DFT results

1. ZrAgIn2 (P4/mmm): r2SCAN meta-GGA shear modulus G 48 GPa, E-modulus 124 GPa
2. CaNi4O6 (Cmcm): r2SCAN meta-GGA shear modulus G 77 GPa, E-modulus 203 GPa
3. Lu3AlO6 (R-3): r2SCAN meta-GGA shear modulus G 80 GPa, E-modulus 209 GPa
4. InAlS3 (P61): r2SCAN meta-GGA shear modulus G 19 GPa, E-modulus 47 GPa